When the WCl6 + GeH4 → WHCl5 + GeH3Cl ligand-exchange transition state in the gas phase (singlet path) is calculated with ωB97X-D3(BJ), the length of the developing germanium–chlorine bond is 2.68 angstrom and the Ge–Cl Mayer bond order (forming bond) is 0.29.
We ran B3LYP-D4/C-PCM on the second transition state in the aqueous cleavage of the Ge-Cl bond of Ge(OH)3-Cl by HCl (3 further explicit waters, etchant at 1 mol/L, its parts already together, associative path; at this point: Ge-Cl breaks) and found that its Ge–Cl distance to the leaving group is 2.779 angstrom and its imag. freq. (abs. value) is 59 1/cm.
When the product complex of the gas-phase ligand exchange SnCl2 + GeH4 → SnHCl + GeH3Cl (singlet) is calculated with ωB97X-D3(BJ), the Ge-Cl internuclear distance for the bond formed in going from reactants to products is 2.21 angstrom and the Ge-Cl MBO (bond formed on reaction) is 0.82.
We ran ωB97X-D3(BJ) on the RhCl3 + GeH4 → RhHCl2 + GeH3Cl ligand-exchange transition state in the gas phase (triplet path) and found that its length of the developing germanium–chlorine bond is 2.57 angstrom and its Ge–Cl Mayer bond order (forming bond) is 0.36.